A Zn atom (bonded to 4 O; 2.94 Å from the defect) at an O vacancy with one H 3.9 Å away (charge -1; as H on metal; the missing O was bonded to 1 Ga and 3 Zn; the metals nearest to the vacant site are Zn at 1.5 Å, Zn at 1.6 Å, Zn at 1.8 Å, Zn at 2.0 Å and Zn at 3.3 Å) in Ga-Zn-O in the amorphous phase (Ga:Zn at. ratio 1:2) was studied in r2SCAN (remark: such values missed their lab check; a learned potential made the glass; metals trap two of the electrons, and in HSE06 such forms are almost never as stable as charge +1), where its C_Q(⁶⁷Zn) equals 26.8 MHz and its quadrupolar asymmetry parameter η_Q equals 0.47.
Within harmonic transition-state theory on rev-vdW-DF2, the reaction Pt(CH3)3(Cp)* + H* → Pt(CH3)3* + CpH* on Pt(111) (remark: this method missed its lab check on barriers; only an estimate, as no saddle converged) is found to have a log10 of the site-normalized forward rate constant in s⁻¹ at unit coverages, 200 °C of 6.8, a log10 of the site-normalized forward rate constant in s⁻¹ at unit coverages, 300 °C of 8.1, a log10 of the site-normalized forward rate constant in s⁻¹ at unit coverages, 400 °C of 8.9 and a base-10 logarithm of the per-site reverse rate constant in s⁻¹ at 300 °C and unit coverages of -9.5.